1. Au₆Ba₂GaSi₂ in R3̄m, #166: r²SCAN magnitude of the Ga quadrupole coupling constant 31.6 MHz, frequency of the uppermost Ga NQR line 15.8 MHz, V_zz(Si) 0.50 ×10²¹ V/m², η of the EFG at Si 0.00
2. MnGeF6 in R-3: r²SCAN+U magnitude of the Ge quadrupole coupling constant 1.62 MHz, frequency of the uppermost Ge NQR line 0.271 MHz, V_zz(F) 15.3 ×10²¹ V/m², η of the EFG at F 0.15